Computed values

a single Al adatom on α-cristobalite SiO2(101) with 2.4 OSiMe3 and 2.4 OH per nm², unreacted with the surface by DFT (PBEsol) (remark: the same calculation in r2SCAN+rVV10 missed its lab check; may include a change of the surface itself; an atom lies within the surface) => binding energy against the free atom (positive if bound) 0.76 eV
a single Mg adatom on bare monoclinic HfO2(-111), unreacted with the surface by HSE06+D3(BJ)//r2SCAN+rVV10 (remark: the same calculation in r2SCAN+rVV10 missed its lab check; rests on an intact structure that is metastable against reacting with the surface) => binding energy against the free atom (positive if bound) 0.98 eV
Mg monomer on monolayer MoSe2, before reaction with the surface by rev-vdW-DF2 (remark: the same calculation in r2SCAN+rVV10 missed its lab check) => binding energy against the free atom (positive if bound) 0.36 eV
single Pd atom adsorbed on TiN(111) with a complete O overlayer at the bulk-continuation N sites, before reaction with the surface by RPBE (remark: the same calculation in r2SCAN+rVV10 missed its lab check; an idealized termination) => binding energy against the free atom (positive if bound) 0.85 eV
a single Zn adatom on hydroxylated α-Al2O3(0001), with 15.3 bridging OH per nm², unreacted with the surface by DFT (PBEsol) (remark: the same calculation in r2SCAN+rVV10 missed its lab check) => binding energy against the free atom (positive if bound) 0.14 eV
a single Fe adatom on monolayer 1T-SnS2, including any reaction with the surface by rev-vdW-DF2 (remark: the same calculation in r2SCAN+rVV10 missed its lab check; it reacts with the surface, and a lower structure may well be missing) => binding energy against the free atom (positive if bound) 4.15 eV
lone rhodium adatom on the bare (-111) facet of monoclinic-phase ZrO2, before reaction with the surface by DFT (PBEsol) (remark: the same calculation in r2SCAN+rVV10 missed its lab check; rests on an intact structure that is metastable against reacting with the surface) => binding energy against the free atom (positive if bound) 3.29 eV
a single Re adatom on a free monolayer of MoS2, with one top S in 16 missing, unreacted with the surface by rev-vdW-DF2 (remark: the same calculation in r2SCAN+rVV10 missed its lab check) => binding energy against the free atom (positive if bound) 4.60 eV
a single Co adatom on bare InP(110), including any reaction with the surface by HSE06+D3(BJ)//r2SCAN+rVV10 (remark: the same calculation in r2SCAN+rVV10 missed its lab check; an atom lies within the surface; it reacts with the surface, and a lower structure may well be missing) => binding energy against the free atom (positive if bound) 2.81 eV
a single In adatom on bare Ge(100), with buckled dimers (p(2×2)), unreacted with the surface by rev-vdW-DF2 (remark: the same calculation in r2SCAN+rVV10 missed its lab check) => binding energy against the free atom (positive if bound) 2.44 eV
a single Bi adatom on Pt(111), unreacted with the surface by RPBE (remark: the same calculation in r2SCAN+rVV10 missed its lab check) => binding energy against the free atom (positive if bound) 3.85 eV
single Fe adatom on clean GaAs(110), before reaction with the surface by rev-vdW-DF2 (remark: the same calculation in r2SCAN+rVV10 missed its lab check) => binding energy against the free atom (positive if bound) 2.90 eV
single Ti adatom on bare rutile TiO2(110), before reaction with the surface by HSE06+D3(BJ)//r2SCAN+rVV10 (remark: the same calculation in r2SCAN+rVV10 missed its lab check; the intact adatom is only metastable; the program warned about an electronic state; depends on the slab's thickness) => binding energy against the free atom (positive if bound) 4.70 eV
a single Nb adatom on bare TiC(100), unreacted with the surface by r2SCAN+rVV10 (remark: this method missed its lab check) => binding energy against the free atom (positive if bound) 4.55 eV
single manganese adatom on the hydrogen-terminated (111) surface of silicon (one hydrogen atom per top-layer atom), surface reactions not excluded by HSE06+D3(BJ)//r2SCAN+rVV10 (remark: the same calculation in r2SCAN+rVV10 missed its lab check; an atom lies within the surface; it reacts with the surface, and a lower structure may well be missing) => binding energy against the free atom (positive if bound) 0.64 eV
adsorbed In monomer on the clean (001) surface of beta-Mo2N, before reaction with the surface by RPBE (remark: the same calculation in r2SCAN+rVV10 missed its lab check) => binding energy against the free atom (positive if bound) 2.19 eV
single Ag adatom on β-Si3N4(10-10) with 4.5 NH2 and 4.5 NH per nm², before reaction with the surface by rev-vdW-DF2 (remark: the same calculation in r2SCAN+rVV10 missed its lab check) => binding energy against the free atom (positive if bound) 0.54 eV
Ta adatom on Rh(111), before reaction with the surface by DFT (PBEsol) (remark: the same calculation in r2SCAN+rVV10 missed its lab check) => binding energy against the free atom (positive if bound) 8.70 eV
a single Nb adatom on monolayer 1T-PtSe2, including any reaction with the surface by r2SCAN+rVV10 (remark: this method missed its lab check; an atom lies within the surface; includes a reaction with the surface) => binding energy against the free atom (positive if bound) 5.96 eV
single Zn adatom on clean GaN(10-10), before reaction with the surface by DFT (PBEsol) (remark: the same calculation in r2SCAN+rVV10 missed its lab check) => binding energy against the free atom (positive if bound) 1.03 eV